DFT results

| formula | symmetry | method | remark | result | expt. |
|---|---|---|---|---|---|
| fcc copper | - | DFT-LDA | - | electronic density of states near the Fermi level (within about 0.2 eV) 0.276 states/eV per atom; avg. Fermi velocity v_F 11.55 10⁵ m/s; Hill shear modulus 59.96 GPa; Young's modulus (Voigt–Reuss–Hill average) 163.2 GPa; elastic stiffness coefficient c11 233.1 GPa; elastic stiffness coefficient c12 177.4 GPa | shear modulus 46 GPa (99.90% pure), Young's modulus 125 GPa (annealed), C11 168 GPa (fcc, single crystal, 298 K), C12 121 GPa (single crystal, 300 K) |
| NiCoFe | P3m1 | GGA-PBE | - | electronic density of states near the Fermi level (within about 0.2 eV) 1.238 states/eV per atom; avg. Fermi velocity v_F 2.427 10⁵ m/s; spin polarization ratio near the Fermi energy -72.71 %; max. atomic spin moment m_s 2.499 μ_B | - |
| InAlO2 | R-3m | GGA-PBEsol | - | electronic density of states near the Fermi level (within about 0.2 eV) 0.110 states/eV per atom | - |
| Pd3Co3FeMn | Pmmm | DFT-LDA | doubtful | electronic density of states near the Fermi level (within about 0.2 eV) 1.337 states/eV per atom; spin polarization ratio near the Fermi energy 0.78 % | - |